Simulation summary

Ba2MnScTe5 (space group Cmc21) by r2SCAN+rVV10 => root-mean-square displacement of Ba along one axis at 298 K 0.126 Å, root-mean-square displacement of Mn along one axis at 298 K 0.142 Å, root-mean-square displacement of Sc along one axis at 298 K 0.119 Å, root-mean-square displacement of Te along one axis at 298 K 0.129 Å
orthorhombic FeLa<sub>2</sub>SbO<sub>7</sub> (space group Imma) by r2SCAN+U => root-mean-square displacement of La along one axis at 298 K 0.081 Å, root-mean-square displacement of Fe along one axis at 298 K 0.070 Å, root-mean-square displacement of Sb along one axis at 298 K 0.052 Å, root-mean-square displacement of O along one axis at 298 K 0.078 Å
monoclinic V<sub>2</sub>CuBaNa<sub>2</sub>O<sub>8</sub> (space group C2/c) by r2SCAN => root-mean-square displacement of Na along one axis at 298 K 0.126 Å, root-mean-square displacement of Ba along one axis at 298 K 0.097 Å, root-mean-square displacement of Cu along one axis at 298 K 0.092 Å, root-mean-square displacement of V along one axis at 298 K 0.080 Å, root-mean-square displacement of O along one axis at 298 K 0.110 Å
tetragonal RuMgSbO<sub>6</sub> (space group P4<sub>2</sub>nm) by r2SCAN => root-mean-square displacement of Mg along one axis at 298 K 0.068 Å, root-mean-square displacement of Ru along one axis at 298 K 0.050 Å, root-mean-square displacement of Sb along one axis at 298 K 0.052 Å, root-mean-square displacement of O along one axis at 298 K 0.073 Å
monoclinic CuNi<sub>2</sub>P<sub>2</sub>O<sub>8</sub> (space group P2<sub>1</sub>/c) by r2SCAN+U => root-mean-square displacement of Cu along one axis at 298 K 0.082 Å, root-mean-square displacement of Ni along one axis at 298 K 0.075 Å, root-mean-square displacement of P along one axis at 298 K 0.063 Å, root-mean-square displacement of O along one axis at 298 K 0.082 Å
thiospinel Ir<sub>2</sub>CuS<sub>4</sub> by r2SCAN => root-mean-square displacement of Cu along one axis at 298 K 0.096 Å, root-mean-square displacement of Ir along one axis at 298 K 0.069 Å, root-mean-square displacement of S along one axis at 298 K 0.073 Å
tetragonal FePrGe<sub>3</sub> (space group I4mm) by r2SCAN => root-mean-square displacement of Pr along one axis at 298 K 0.084 Å, root-mean-square displacement of Fe along one axis at 298 K 0.071 Å, root-mean-square displacement of Ge along one axis at 298 K 0.090 Å
Tm2Sn2O7 (space group Fd-3m) by r2SCAN => root-mean-square displacement of Tm along one axis at 298 K 0.075 Å, root-mean-square displacement of Sn along one axis at 298 K 0.052 Å, root-mean-square displacement of O along one axis at 298 K 0.076 Å
orthorhombic ZnCa<sub>2</sub>AsP (space group Cmc2<sub>1</sub>) by r2SCAN => root-mean-square displacement of Ca along one axis at 298 K 0.100 Å, root-mean-square displacement of Zn along one axis at 298 K 0.102 Å, root-mean-square displacement of As along one axis at 298 K 0.085 Å, root-mean-square displacement of P along one axis at 298 K 0.093 Å
cotunnite-type calcium difluoride by r2SCAN => root-mean-square displacement of Ca along one axis at 298 K 0.087 Å, root-mean-square displacement of F along one axis at 298 K 0.102 Å
rhombohedral GdOF (gadolinium oxide fluoride) (space group R-3m) by r2SCAN => root-mean-square displacement of Gd along one axis at 298 K 0.064 Å, root-mean-square displacement of O along one axis at 298 K 0.076 Å, root-mean-square displacement of F along one axis at 298 K 0.089 Å
Rb2PtH4 (space group P42/mnm) by r2SCAN => root-mean-square displacement of Rb along one axis at 298 K 0.170 Å, root-mean-square displacement of Pt along one axis at 298 K 0.145 Å, root-mean-square displacement of H along one axis at 298 K 0.216 Å